Simulation summary

Task: estimate the DFT (LDA) result for tetragonal InP (space group P4/nmm, tetragonal) (remark: doubtful).
Answer: mean density of states in a window of roughly ±0.2 eV centred on EF 0.294 states/eV per atom and average Fermi velocity 3.916 10⁵ m/s

Task: estimate the vdW-DF3-opt2 result for hexagonal La2AgCuSi2 (space group P-6m2, hexagonal).
Answer: mean density of states in a window of roughly ±0.2 eV centred on EF 0.448 states/eV per atom

Task: estimate the OFR2 result for TiMoRu2 (space group Cmcm) (on the lattice of TiTaRu2).
Answer: mean density of states in a window of roughly ±0.2 eV centred on EF 0.978 states/eV per atom

Q: What does MS-PBEl give for tetragonal Ta2V (space group I4/mmm, tetragonal)?
A: The mean density of states in a window of roughly ±0.2 eV centred on EF is 1.514 states/eV per atom and the average Fermi velocity is 4.009 10⁵ m/s.

Q: What does DFT-HSE06 give for monoclinic TiPt2Ge3 (space group Pm, monoclinic)?
A: The mean density of states in a window of roughly ±0.2 eV centred on EF is 0.402 states/eV per atom.

Q: What does MS-PBEl give for In2Au3P5 (space group R3m)?
A: The mean density of states in a window of roughly ±0.2 eV centred on EF is 0.510 states/eV per atom.

Q: What does r2SCAN+SOC give for tetragonal Ag2Pt5 (space group I4/mmm, tetragonal)?
A: The mean density of states in a window of roughly ±0.2 eV centred on EF is 1.063 states/eV per atom.

Task: estimate the rMS-RPBEl result for rhombohedral PdAl4Si (space group R-3m, rhombohedral).
Answer: mean density of states in a window of roughly ±0.2 eV centred on EF 0.309 states/eV per atom

Task: estimate the PBEsol+SOC result for cubic Lu3GaC (space group Pm-3m, cubic).
Answer: mean density of states in a window of roughly ±0.2 eV centred on EF 0.180 states/eV per atom

Task: estimate the optB86b-vdW result for trigonal BaMgCu2P2 (space group P-3m1, trigonal) ((11-20) plane strained biaxially by +1%).
Answer: mean density of states in a window of roughly ±0.2 eV centred on EF 0.122 states/eV per atom

Task: estimate the r2SCAN+D3(BJ)-ATM+SOC result for PdAu3Zn4 (space group P4/mmm).
Answer: mean density of states in a window of roughly ±0.2 eV centred on EF 0.262 states/eV per atom

Q: What does HISS give for tetragonal Ir5Ni (space group P4/mmm, tetragonal)?
A: The mean density of states in a window of roughly ±0.2 eV centred on EF is 0.592 states/eV per atom.

Task: estimate the DFT-r2SCAN result for cubic Mg3Lu (space group Fm-3m, cubic).
Answer: mean density of states in a window of roughly ±0.2 eV centred on EF 0.420 states/eV per atom and average Fermi velocity 7.866 10⁵ m/s

Q: What does DFT-PBEsol give for ZrRuIr6 (space group P4/mmm)?
A: The mean density of states in a window of roughly ±0.2 eV centred on EF is 0.793 states/eV per atom, the G_Hill is 197.6 GPa, the E_Hill is 493.1 GPa, the elastic constant C11 is 590.5 GPa, the elastic constant C12 is 140.9 GPa and the elastic constant C13 is 235.6 GPa.

Q: What does DFT-r2SCAN give for tetragonal Zr3Au (space group P4/mmm, tetragonal) (same cell size and shape as Nb3Au)?
A: The mean density of states in a window of roughly ±0.2 eV centred on EF is 1.119 states/eV per atom, the average Fermi velocity is 3.652 10⁵ m/s, the Drude plasma energy ħω_p averaged over directions is 5.703 eV, the unscreened plasma energy in the basal plane is 6.030 eV, the ħω_p,c is 4.985 eV and the (ρλ)_avg over directions is 7.295 10⁻¹⁶ Ω m².

Q: What does r2SCAN-L give for tetragonal SrAgSi3 (space group I4mm, tetragonal) ((110) plane strained biaxially by -1.2%)?
A: The mean density of states in a window of roughly ±0.2 eV centred on EF is 0.249 states/eV per atom, the strain energy Es is 1.967 meV/atom and the mean in-plane stress (negative in compression) is -1.282 GPa.